{"formula": "Pb3Ti2SnO9", "sg": "Cm", "case": "-3% [001] uniaxial strain", "xc": "PBEsol", "hole mass (harmonic mean over directions) [m_e]": 0.602, "energy relative to the unstrained cell [meV/atom]": 7.647, "uniaxial stress, positive in tension [GPa]": -6.346}
{"formula": "InAl2N2As", "sg": "P3m1", "case": "in the GaAl2N2As lattice", "xc": "vdW-DF2", "remark": "doubtful", "reflectance at 589 nm [%]": 39.85, "refractive index at 589 nm": 1.942}
{"formula": "GeH3BrClF", "sg": "Pnma", "xc": "r2SCAN+D3(BJ)", "remark": "without LO-TO splitting", "top optical phonon [cm-1]": 2239}
{"formula": "Cs2Ag2ZrSe4", "sg": "P1", "xc": "PBEsol", "energy relative to the C222 order with 100% unlike pairs [meV/atom]": 121.5}
{"formula": "CoPdZrSi2", "sg": "F222", "xc": "PBEsol", "density of states within about 0.4 eV of the Fermi level [states/eV per atom]": 0.619}
{"formula": "YLuSb", "sg": "P4/nmm", "case": "in the YScSb lattice", "xc": "r2SCAN", "density of states within about 0.2 eV of the Fermi level [states/eV per atom]": 0.661, "shear modulus (Hill average) [GPa]": 48.45, "Young's modulus (Hill average) [GPa]": 122.8, "elastic constant C11 [GPa]": 132.0, "elastic constant C12 [GPa]": 71.84, "elastic constant C13 [GPa]": 48.20}
{"formula": "GeSb2Se2Te2", "sg": "R-3m", "xc": "PBEsol", "volume [Å³/atom]": 26.0}
{"formula": "Cr6SnSi", "sg": "P-3", "xc": "PET-OMat-S (machine-learned potential)", "shear modulus (Hill average) [GPa]": 107.7, "Young's modulus (Hill average) [GPa]": 273.6, "highest zone-centre vibration of the computed cell [cm⁻¹]": 395.1, "energy relative to the Pm-3 order [meV/atom]": -18.90, "Poisson's ratio (Hill average)": 0.271, "longitudinal speed of sound in a polycrystal [km/s]": 6.733}
{"formula": "Ruddlesden-Popper Ba2ZrO4", "case": "+3% [001] uniaxial strain", "xc": "PBEsol", "onset of strong absorption (10 per μm) [eV]": 4.121, "reflectance at 589 nm [%]": 14.96, "refractive index at 589 nm": 2.262, "extinction coefficient at 589 nm": 0.000, "refractive index at 193 nm": 2.168, "extinction coefficient at 193 nm": 1.093}
{"formula": "ZnH12TeO9", "sg": "R3", "xc": "HSE06", "volume [Å³/atom]": 9.1}
{"formula": "SrReF6", "sg": "R-3", "xc": "PBEsol", "remark": "doubtful", "mean electron mass [m_e]": 3.69}
{"formula": "Pd5Sn2", "sg": "P4/mmm", "xc": "PBEsol", "volume [Å³/atom]": 16.9}
{"formula": "CH2ClI", "sg": "Pna21", "xc": "r2SCAN+D3(BJ)", "calculated smallest direct gap [eV]": 3.775}
{"formula": "δ-TeSb2", "case": "under 1 GPa", "xc": "r2SCAN+D3(BJ)", "calculated band gap [eV]": 0.00}
{"formula": "ScRh", "sg": "P4/mmm", "xc": "HSE06", "calculated band gap [eV]": 0.00, "experiment": "ScRh (CsCl type, Pm-3m): band gap 0 eV (a metal, no gap)"}
{"formula": "Mg4GaPb", "sg": "Fd-3m", "xc": "PBEsol", "density of states within about 0.4 eV of the Fermi level [states/eV per atom]": 0.357, "energy relative to the P4/mmm order [meV/atom]": -0.981}